First-principles data

Q: What does HSE06 (partly with r2SCAN force constants) + T-matrix and Boltzmann transport give for a substitutional aluminum dopant in diamond (C) (defect charge -1, conc. 1E20 cm-3, temp. 300 K, relaxation-time approx., w/o free-carrier scattering) (remark: the same calculation in r2SCAN missed its lab check on dopants that give free carriers)?
A: The phonon frequency at 50% thermal conductivity accumulation is 5.5 THz and the MFP below which phonons contribute 50% of the lattice thermal conductivity is 1900 nm.

Task: estimate the rev-vdW-DF2//r2SCAN+rVV10 result for the reaction [C2H3O2]* + Mo(NtBu)2(NMe2)2 → NMe2* + [C2H3O2]Mo(NtBu)2(NMe2) (Mo(NtBu)2(NMe2)2 = bis(tert-butylimido)bis(dimethylamido)molybdenum) at a full inhibitor layer of acetic acid (bound by AcOH + NH2* → C2H3O2* + NH3; 4.3 per nm²), less one molecule per cell, on a-Si<sub>3</sub>N<sub>4</sub> surface bearing 4.3 NH<sub>2</sub> groups and 4.3 NH groups per nm² (surface cell area 1.16 nm²) (remark: not checked against measurements; an unconfirmed saddle; its edge-sharing tetrahedra may be unusually reactive; one patch of a glass that a learned potential made; the slab has a lower form).
Answer: saddle-point energy relative to the isolated reactants 1.55 eV and activation energy E<sub>a</sub> referenced to the adsorbed state 2.39 eV

Q: What does r2SCAN+rVV10//rev-vdW-DF2 give for the reaction Al(N(CH3)2)2(CH3O)* → Al(N(CH3)2)(CH3O)* + N(CH3)2* on Al-terminated Al3Ta(110) (remark: this method puts whole depositions too far uphill)?
A: The reaction energy for separately adsorbed reactants and products is 0.66 eV.

Q: What does HSE06 (partly with r2SCAN force constants) + T-matrix and Boltzmann transport give for a substitutional phosphorus dopant in diamond-cubic Ge [Fd-3m] (charge state +1, free-carrier scattering neglected) (remark: the same calculation in r2SCAN missed its lab check on dopants that give free carriers)?
A: The lattice thermal conductivity (LTC) with 1 × 10^17 defects/cm^3 at T = 300 K is 66.5 W/mK, the phonon thermal conductivity at 300 K and a defect density of 1 × 10¹⁸ cm⁻³ is 66.4 W/mK, the phonon contribution to the thermal conductivity at 300 K with 1 × 10¹⁹ defects per cm³ is 65.4 W/mK, the lattice thermal conductivity at 300 K for a defect concentration of 1 × 10²⁰ cm⁻³ is 58.3 W/mK and the lattice thermal conductivity (LTC) with 1 × 10^21 defects/cm^3 at T = 300 K is 37.9 W/mK.

Task: estimate the transition-state theory on r2SCAN+rVV10 result for the reaction MoCl5 → MoCl4* + Cl* at a full inhibitor layer of methanesulfonic acid (bound by MeSO3H → CH3SO3* + ½ H2; 6.1 per nm²), less one molecule per cell, on pristine W(110) (1.48 nm² surface unit cell, gas-phase pressure of 10 Pa) (remark: not checked against measurements; from a constrained structure, not a true saddle; the inhibitors move aside, over an unknown barrier; the product can fall back, so it assumes a further step that takes 1 s; with estimated vibrations).
Answer: log10 of the net rate per site in s⁻¹ at 250 °C, ignoring competing reactions -8.0, log10 of the net rate per site in s⁻¹ at 400 °C, ignoring competing reactions -3.3 and log10 of the net rate per site in s⁻¹ at 550 °C, ignoring competing reactions -1.8

Task: estimate the transition-state theory on HSE06-D3(BJ)//r2SCAN+rVV10 result for the reaction MoOF4 → MoOF3* + F* on amorphous HfO<sub>2</sub> surface bearing 6.7 OH groups per nm² (1.19 nm² surface unit cell, gas-phase pressure of 10 Pa) (remark: r2SCAN+rVV10 missed its lab check on sticking probabilities; a higher saddle may lie on the way; includes a rearrangement of the surface; one patch of a glass that a learned potential made; other bonds change too; the adsorbed molecule has a nearly broken bond; the product can fall back, so it assumes a further step that takes 1 s).
Answer: log10 of the net rate per site in s⁻¹ at 150 °C, ignoring competing reactions -3.1, log10 of the net rate per site in s⁻¹ at 250 °C, ignoring competing reactions -2.6, log10 of the net rate per site in s⁻¹ at 350 °C, ignoring competing reactions -2.3 and log10 of the net rate per site in s⁻¹ at 450 °C, ignoring competing reactions -2.1

Task: estimate the r2SCAN+rVV10//rev-vdW-DF2 result for an adlayer of atomic C on Si-terminated ZrSi2(021) (axes c < a < b) (0.92 nm² cell) (remark: not checked against measurements).
Answer: mean reaction energy per adsorbate for forming the adlayer from CH<sub>4</sub>(g) and H<sub>2</sub>(g), at 1.1 nm⁻² 1.46 eV and mean reaction energy per adsorbate for forming the adlayer from CH<sub>4</sub>(g) and H<sub>2</sub>(g), at 4.4 nm⁻² 1.85 eV

Q: What does r2SCAN+rVV10 give for the tetragonal polymorph of Hf<sub>0.5</sub>Zr<sub>0.5</sub>O<sub>2</sub> (P42/nmc) with tin replacing 37.5% of the host cations (0 GPa, Sn<sub>12</sub>Hf<sub>10</sub>Zr<sub>10</sub>O<sub>64</sub> quasirandom supercell, single configuration)?
A: The average Bader charge of Sn is 2.59 e, the average Bader charge of Hf is 2.74 e, the average Bader charge of Zr is 2.70 e and the average Bader charge of O is -1.34 e.

Task: estimate the rev-vdW-DF2//r2SCAN+rVV10 result for the reaction Fe(CO)* + 2 Cl* → Fe vacancy + FeCl2(CO)(g) at a top Fe atom (originally bonded to 5 Cl) on (10-14) FeCl<sub>2</sub> surface (1.50 nm² supercell) (remark: not checked against measurements; another spin state is close in energy; includes a rearrangement of the surface; its electronic state is in doubt; the vacancy's form may be peculiar to r2SCAN+rVV10).
Answer: desorption energy of the volatile etch product 1.10 eV

Task: estimate the transition-state theory on rev-vdW-DF2//r2SCAN+rVV10 result for the reaction Hf(OiPr)4 → C12H27HfO4* + H* (by C-H scission, on the surface's metal atoms; Hf(OiPr)4 = tetraisopropoxohafnium) on clean TiN(100) surface (1.78 nm² surface unit cell, gas-phase pressure of 10 Pa) (remark: this method missed its lab check on sticking probabilities).
Answer: Arrhenius activation energy for reaction from the adsorbed state (250 °C) 1.67 eV, log10 of the first-order rate constant for reaction of the adsorbed species, in s⁻¹, at 250 °C -3.7, log10 of the reverse rate constant in s⁻¹ at 250 °C 4.6 and log10 of the probability of reaction per gas-surface collision at 250 °C 0.0

Q: What does transition-state theory on rev-vdW-DF2//r2SCAN+rVV10 give for the reaction [C2H3O2]* + MoO2Cl2 → Cl* + [C2H3O2]MoO2Cl at a full inhibitor layer of acetic acid (bound by AcOH + OH* → C2H3O2* + H2O; 0.7 per nm²) on methylated a-SiO<sub>2</sub> slab modeling SiOCH, bearing 2.8 Si-CH<sub>3</sub> groups and 1.4 OH groups per nm² (1.45 nm² surface unit cell, gas-phase pressure of 10 Pa) (remark: not checked against measurements; an unconfirmed saddle; one patch of a glass that a learned potential made; the slab may have a lower form; with estimated vibrations)?
A: The log10 of the net rate per site in s⁻¹ at 250 °C, ignoring competing reactions is -8.7, the log10 of the net rate per site in s⁻¹ at 400 °C, ignoring competing reactions is -6.8 and the log10 of the net rate per site in s⁻¹ at 550 °C, ignoring competing reactions is -5.5.

Q: What does DFT-r2SCAN give for an O atom (bonded to 1 Ga and 2 Zn at 1.83 to 1.94 Å) in amorphous Ga-Zn-O with Ga:Zn = 1:5 (defect-free, melt-quenched sample 2) (remark: such values missed their lab check; a learned potential made the glass)?
A: The ¹⁷O quadrupole coupling C_Q (eQV_zz/h) is 4.85 MHz and the asymmetry η<sub>Q</sub> of the quadrupole coupling tensor is 0.41.

Task: estimate the rev-vdW-DF2 result for the reaction Ni(Me-amd)2* → Ni(Me-amd)* + Me-amd* on Ni/Si-terminated NiSi(111) (Me-amd: N,N'-dimethylacetamidinate) (remark: this method missed its lab check).
Answer: intrinsic activation energy of the surface step, from the adsorbed reactant 0.20 eV and apparent activation barrier, referenced to the gas-phase reactant -4.67 eV

Task: estimate the r2SCAN with HSE06 band edges + a hydrogenic model with r2SCAN's band mass result for a magnesium interstitial defect in wurtzite ZnO [P6<sub>3</sub>mc] (remark: a lower state may be missing; the host's gap may be too narrow).
Answer: ε(+2/+1) − E<sub>v</sub> 2.41 eV, E<sub>c</sub> − ε(+2/+1) 0.13 eV, ε(+1/0) − E<sub>v</sub> 2.51 eV and E<sub>c</sub> − ε(+1/0) 0.03 eV

Q: What does DFT-PBEsol give for the band of the symmetric Hf-Cl stretch of Cl bonded to Hf (one mode per cell) at the reacting site after the step Si-H* + HfCl4 → Si-HfCl3* + HCl on hydrogen-terminated silicon (110) with one hydrogen atom on every surface atom (1.3 nm² surface cell) (remark: the product may have lower forms)?
A: The harmonic wavenumber is 380 cm^-1.

Task: estimate the r2SCAN + Landauer transport result for interstitial oxygen in the asymmetric (-5 -3 4)/(-3 2 1) boundary with 31° misorientation in θ-phase CuAl<sub>2</sub> (position 1 in the MLIP stability order of 88 sites (most stable = 1), coverage of 0.91 solute atoms per nm²) (remark: this method missed its lab check on pure metals' clean boundaries).
Answer: additional specific resistance due to the solute 0.065 fΩ m², specific resistance 1.06 fΩ m², mean electron reflection probability for incidence from the (-5 -3 4) grain 51.0 %, mean electron reflection probability for incidence from the (-3 2 1) grain 49.4 % and Landauer conductance per unit area 0.4716 ×10¹⁵ S/m²